rev-vdW-DF2//r2SCAN+rVV10 predicts that OH adsorbed on GaAs(110), with one OH on each top Ga and one H on each top As (coverage 0.74 per nm², reacted: OH2 (with H from the surface, unbound)) (remark: not checked against measurements; the surface is metastable, as it has a lower form; other products may be lower) has an energy of reactive adsorption from the gas phase, negative for exothermic adsorption of -2.94 eV.
ωB97M-V//r2SCAN+rVV10 gives F2 on the hydroxylated (001) facet of monoclinic-phase HfO2 bearing 7.6 bridging OH nm⁻² (coverage 0.95 per nm², reacted: split into 2 × F (on Hf), 1 F-F bond opened) (remark: not checked against measurements; other products may be lower) an energy of reactive adsorption from the gas phase, negative for exothermic adsorption of -4.10 eV.